We ran ωB97M-V/C-PCM//B3LYP-D4 on the breaking of the Ta-O bond in a cluster model of Ta<sub>2</sub>O<sub>5</sub>, TaO(OH)<sub>2</sub>-OTaO(OH)<sub>2</sub>, on reaction with HF in the aqueous phase (plus 6 explicit H2O, etchant conc. 1 M, route beginning with attachment of the incoming group to the metal) (remark: this method missed its lab check; the change with temperature is unreliable; the metal has fewer neighbors than in many solids, so may react far more easily than its film; the metal may hold too few waters; ωB97M-V's barriers on metals are below measured ones; forms with a further bridge, which can be much lower, were left out) and found that its log10 of the Eyring rate per bond in s⁻¹ (80 °C, 1 mol/L of etchant) is 1.6.
When the aqueous cleavage of the Si-Si bond of SiH-Si at a corner of a ten-atom cage cut from silicon and capped with H, as on a (111) face (a cluster model of silicon) by water (helped by NH3) (3 further explicit waters, etchant at 1 mol/L, direct path with no adduct) is calculated with LC-ωPBE-D3(BJ)/SMD//B3LYP-D4 (remark: this method missed its lab check; the change with temperature is unreliable), the log10 of the Eyring rate per bond in s⁻¹ (80 °C, 1 mol/L of etchant) is -3.8.
We ran PBE0-D3(BJ)/SMD//B3LYP-D4 on the aqueous cleavage of the Ge-Ge bond of GeH3-GeH3 (a cluster model of germanium) by NH2O⁻ (3 further explicit waters, etchant at 1 mol/L, direct path with no adduct) (remark: this method missed its lab check; the change with temperature is unreliable; ωB97M-V's barriers for Ge and SiGe are far above those from measured etch rates) and found that its log10 of the Eyring rate per bond in s⁻¹ (80 °C, 1 mol/L of etchant) is -6.1.
When Ga–O bond scission in Ga(OH)F(H<sub>2</sub>O)-OGa(OH)<sub>2</sub>(H<sub>2</sub>O), a molecular model of Ga<sub>2</sub>O<sub>3</sub>, via acidic hydrolysis with H<sub>3</sub>O⁺ in water (hydrolytic pathway, 1 M etchant, 3 added explicit waters) is calculated with PBE0-D3(BJ)/SMD//B3LYP-D4 (remark: this method missed its lab check; the change with temperature is unreliable; the metal has fewer neighbors than in many solids, so may react far more easily than its film; the metal may hold too few waters; ωB97M-V's barriers on metals are below measured ones; forms with a further bridge, which can be much lower, were left out), the log10 of the Eyring rate per bond in s⁻¹ (80 °C, 1 mol/L of etchant) is 5.8 and the log10 of the Eyring rate per bond in s⁻¹ (160 °C, 1 mol/L of etchant) is 6.5.
When the aqueous cleavage of the Zr-O bond of Zr(OH)3-OZr(OH)3 (a cluster model of ZrO2) by HF2⁻ (2 further explicit waters, etchant at 1 mol/L, a path on which the metal first binds the new group) is calculated with ωB97M-V/C-PCM//B3LYP-D4 (remark: this method missed its lab check; the change with temperature is unreliable; the metal has fewer neighbors than in many solids, so may react far more easily than its film; the metal may hold too few waters; ωB97M-V's barriers on metals are below measured ones; forms with a further bridge, which can be much lower, were left out), the log10 of the Eyring rate per bond in s⁻¹ (80 °C, 1 mol/L of etchant) is 2.9.
We ran ωB97M-V/C-PCM//B3LYP-D4 on the cleavage of the Ge–O bond by HF in water for the Ge(OH)<sub>3</sub>-OSiH<sub>3</sub> cluster model of oxidized SiGe (explicit solvation by 6 further H2O, 1 mol dm⁻³ etchant, by an associative mechanism) (remark: this method missed its lab check; the change with temperature is unreliable) and found that its log10 of the Eyring rate per bond in s⁻¹ (80 °C, 1 mol/L of etchant) is 5.0.
When In–As bond scission in In(OH)<sub>2</sub>(H<sub>2</sub>O)-AsH<sub>2</sub>, a molecular model of InAs, via acidic hydrolysis with H<sub>3</sub>O⁺ in water (hydrolytic pathway, 1 M etchant, 3 added explicit waters) is calculated with LC-ωPBE-D3(BJ)/SMD//B3LYP-D4 (remark: this method missed its lab check; the change with temperature is unreliable; the metal has fewer neighbors than in many solids, so may react far more easily than its film; the metal may hold too few waters; ωB97M-V's barriers on metals are below measured ones), the log10 of the Eyring rate per bond in s⁻¹ (80 °C, 1 mol/L of etchant) is 1.0.
When the aqueous cleavage of the B-O bond of [BF3-OSiH3]⁻ (a cluster model of borosilicate glass) by water (helped by H3PO4) (microsolvated by 3 additional H2O, c(etchant) = 1 mol/L, direct path without an adduct) is calculated with PBE0-D3(BJ)/SMD//B3LYP-D4 (remark: this method missed its lab check; the change with temperature is unreliable), the log10 of the Eyring rate per bond in s⁻¹ (80 °C, 1 mol/L of etchant) is -7.7 and the log10 of the Eyring rate per bond in s⁻¹ (160 °C, 1 mol/L of etchant) is -5.4.
When Si(SiH<sub>3</sub>)<sub>3</sub>-H + HF (Si-H cleavage in water, Si cluster model) (explicit solvation by 2 further H2O, 1 mol dm⁻³ etchant, by an associative mechanism) is calculated with DLPNO-CCSD(T)/CBS//B3LYP-D4 plus ωB97M-V/SMD solvation (remark: this method missed its lab check; the change with temperature is unreliable), the log10 of the Eyring rate per bond in s⁻¹ (80 °C, 1 mol/L of etchant) is -10.7.
We ran LC-ωPBE-D3(BJ)/SMD//B3LYP-D4 on the rupture of the Si–N bond of Si(NH<sub>2</sub>)<sub>2</sub>F-N(SiH<sub>3</sub>)<sub>2</sub> (a molecular model of silicon nitride) by the OH⁻ anion together with the N(CH<sub>3</sub>)<sub>4</sub>⁺ cation in water (microsolvated by 3 additional H2O, c(preassociated etchant) = 1 mol/L, associative path) (remark: this method missed its lab check; the change with temperature is unreliable; ωB97M-V's Si-N barriers are far below those from measured etch rates) and found that its log10 of the Eyring rate per bond in s⁻¹ (80 °C, 1 mol/L of preassociated etchant) is 4.1.
We ran ωB97M-V/C-PCM//B3LYP-D4 on the aqueous cleavage of the In-N bond of In(OH)F(H2O)-NHIn(OH)2(H2O) (a cluster model of InN) by acid hydrolysis with H3O⁺ (3 further explicit waters, etchant at 1 mol/L, hydrolysis) (remark: this method missed its lab check; the metal has fewer neighbors than in many solids, so may react far more easily than its film; the metal may hold too few waters; ωB97M-V's barriers on metals are below measured ones; forms with a further bridge, which can be much lower, were left out) and found that its log10 of the Eyring rate per bond in s⁻¹ (25 °C, 1 mol/L of etchant) is -2.6.
We ran LC-ωPBE-D3(BJ)/SMD//B3LYP-D4 on the aqueous cleavage of the Si-N bond of Si(OH)3-NHSiH3 (a cluster model of silicon nitride) by HF (1 further explicit water, etchant at 1 mol/L, associative path) (remark: this method missed its lab check; the change with temperature is unreliable; ωB97M-V's Si-N barriers are far below those from measured etch rates) and found that its log10 of the Eyring rate per bond in s⁻¹ (80 °C, 1 mol/L of etchant) is 2.1.
We ran ωB97M-V/C-PCM//B3LYP-D4 on the reaction in which H<sub>2</sub>O<sub>2</sub> in water oxidizes the cadmium–sulfur bond of the CdS model cluster Cd(OH)(H<sub>2</sub>O)<sub>2</sub>-SH (stepwise oxidative pathway, 1 M etchant, 3 added explicit waters) (remark: this method missed its lab check; the change with temperature is unreliable; probably too high, as this functional overestimates saddles with a long O-O bond; the metal has fewer neighbors than in many solids, so may react far more easily than its film; the metal may hold too few waters; ωB97M-V's barriers on metals are below measured ones) and found that its log10 of the Eyring rate per bond in s⁻¹ (80 °C, 1 mol/L of etchant) is -6.2.
We ran LC-ωPBE-D3(BJ)/SMD//B3LYP-D4 on Si-Si bond cleavage in Si(OH)<sub>3</sub>-Si(SiH<sub>3</sub>)<sub>3</sub> (a cluster model of silicon) by HF<sub>2</sub>⁻ in aqueous solution (explicit solvation by 3 further H2O, 1 mol dm⁻³ etchant, by an associative mechanism) (remark: this method missed its lab check; the change with temperature is unreliable) and found that its log10 of the Eyring rate per bond in s⁻¹ (80 °C, 1 mol/L of etchant) is 2.5.
We ran ωB97M-V/C-PCM//B3LYP-D4 on the aqueous cleavage of the Si-N bond of Si(CH3)(NH2)2-NHSiH3 (a cluster model of SiCN) by H2F3⁻ (3 further explicit waters, etchant at 1 mol/L, associative path) (remark: this method missed its lab check; the change with temperature is unreliable; probably overstates the barrier, as another protonated group would leave first; ωB97M-V's Si-N barriers are far below those from measured etch rates) and found that its log10 of the Eyring rate per bond in s⁻¹ (80 °C, 1 mol/L of etchant) is 6.2.
When the aqueous oxidation of the Ge-Ge bond of Ge(OGeH3)2(GeH3)-GeH3 (a cluster model of germanium under its native oxide) by H2O2 (stepwise oxidative pathway, 1 M etchant, 3 added explicit waters) is calculated with LC-ωPBE-D3(BJ)/SMD//B3LYP-D4 (remark: this method missed its lab check; the change with temperature is unreliable; ωB97M-V's barriers for Ge and SiGe are far above those from measured etch rates), the log10 of the Eyring rate per bond in s⁻¹ (80 °C, 1 mol/L of etchant) is -11.2.
When the Si-O bond cleavage of Si(OH)<sub>2</sub>F-OH by aqueous HF together with H<sub>3</sub>PO<sub>4</sub> (microsolvated by 3 additional H2O, c(preassociated etchant) = 1 mol/L, associative path) is calculated with PBE0-D3(BJ)/SMD//B3LYP-D4 (remark: this method missed its lab check; the change with temperature is unreliable), the log10 of the Eyring rate per bond in s⁻¹ (80 °C, 1 mol/L of preassociated etchant) is 5.0 and the log10 of the Eyring rate per bond in s⁻¹ (160 °C, 1 mol/L of preassociated etchant) is 4.4.
When the wet-etch step in which aqueous OH⁻ and N(CH<sub>3</sub>)<sub>4</sub>⁺ together break the Ge-Si bond of the SiGe model GeH<sub>2</sub>(OH)-SiH<sub>3</sub> (microsolvated by 3 additional H2O, c(preassociated etchant) = 1 mol/L, associative path) is calculated with PBE0-D3(BJ)/SMD//B3LYP-D4 (remark: this method missed its lab check; the change with temperature is unreliable; ωB97M-V's barriers for Ge and SiGe are far above those from measured etch rates), the log10 of the Eyring rate per bond in s⁻¹ (80 °C, 1 mol/L of preassociated etchant) is -1.3.
When the aqueous scission of the aluminum–nitrogen bond in AlCl2(H2O)-NHAl(OH)2(H2O) (a molecular model for AlN) by HF in the presence of H3O⁺ (3 further explicit waters, etchant at 1 mol/L, its parts already together, a path on which the metal first binds the new group) is calculated with r2SCAN-D4/SMD//B3LYP-D4 (remark: this method missed its lab check; the change with temperature is unreliable; the metal has fewer neighbors than in many solids, so may react far more easily than its film; the metal may hold too few waters; ωB97M-V's barriers on metals are below measured ones; forms with a further bridge, which can be much lower, were left out), the log10 of the Eyring rate per bond in s⁻¹ (80 °C, 1 mol/L of preassociated etchant) is 4.5.
We ran ωB97M-V/C-PCM//B3LYP-D4 on Ge–Si bond scission in aqueous Ge(SiH<sub>3</sub>)<sub>3</sub>-SiH<sub>3</sub>, a molecular model of SiGe, by H2O with the aid of H<sub>3</sub>PO<sub>4</sub> (microsolvated by 3 additional H2O, c(etchant) = 1 mol/L, direct path without an adduct) (remark: this method missed its lab check; the change with temperature is unreliable; ωB97M-V's barriers for Ge and SiGe are far above those from measured etch rates) and found that its log10 of the Eyring rate per bond in s⁻¹ (80 °C, 1 mol/L of etchant) is -18.9 and its log10 of the Eyring rate per bond in s⁻¹ (160 °C, 1 mol/L of etchant) is -14.5.
When HF-induced Si–Si bond scission in the silicon model cluster Si(OH)<sub>3</sub>–SiF<sub>3</sub> in the aqueous phase (explicit solvation by 3 further H2O, 1 mol dm⁻³ etchant, by an associative mechanism) is calculated with r2SCAN-D4/SMD//B3LYP-D4 (remark: this method missed its lab check; the change with temperature is unreliable), the log10 of the Eyring rate per bond in s⁻¹ (80 °C, 1 mol/L of etchant) is 4.9.
We ran ωB97M-V/C-PCM//B3LYP-D4 on the aqueous reaction in which ClO⁻ oxidizes the silicon–silicon bond of Si(OH)<sub>2</sub>-Si on an edge of the hydrogen-capped ten-silicon cage representing the silicon (100) face (one-step oxidation pathway at c<sub>etchant</sub> = 1 M, model with 3 additional explicit H₂O) (remark: this method missed its lab check; the change with temperature is unreliable; only the oxidant's O transfer was searched, and its Cl transfer may be much faster) and found that its log10 of the Eyring rate per bond in s⁻¹ (80 °C, 1 mol/L of etchant) is 6.6.
When water-mediated cleavage of the Si-O bond of Si(CH<sub>2</sub>NH<sub>2</sub>)(OH)<sub>2</sub>-OSiH<sub>3</sub> in the aqueous phase (cluster stand-in for a low-k film or silane monolayer) (+3 explicit H2O, pure H2O, associative) is calculated with LC-ωPBE-D3(BJ)/SMD//B3LYP-D4 (remark: this method missed its lab check; the change with temperature is unreliable), the log10 of the Eyring rate per bond in s⁻¹ (80 °C, in pure water) is 4.1 and the log10 of the Eyring rate per bond in s⁻¹ (160 °C, in pure water) is 4.1.
We ran r2SCAN-D4/SMD//B3LYP-D4 on the aqueous cleavage of the Si-N bond of Si(NHSiH3)2(NH2)-NH2 (a cluster model of silicon nitride) by F⁻ with NH4⁺ (3 further explicit waters, etchant at 1 mol/L, its parts already together, associative path) (remark: this method missed its lab check; the change with temperature is unreliable; ωB97M-V's Si-N barriers are far below those from measured etch rates) and found that its log10 of the Eyring rate per bond in s⁻¹ (80 °C, 1 mol/L of preassociated etchant) is 5.1.